Computed values

Q: What does r2SCAN+rVV10 give for a shorted capacitor of wurtzite Ga0.67Sc0.33N (0001) between Cu(111) electrodes (8 cation planes thick, ordered alloy with zigzag chains of the rarer cation, fcc Cu strained to fit the film, abrupt single-domain model, at the interface that the polarization points away from) (remark: not checked against measurements)?
A: The areal density of N(film)–Cu(electrode) contacts is 16.4 per nm², the minimum N(film)–Cu(electrode) interatomic distance d_min is 1.94 Å, the average N(film)–Cu(electrode) bond length is 2.15 Å, the areal density of Ga(film)–Cu(electrode) contacts is 12.9 per nm², the minimum Ga(film)–Cu(electrode) interatomic distance d_min is 2.67 Å and the average Ga(film)–Cu(electrode) bond length is 2.84 Å.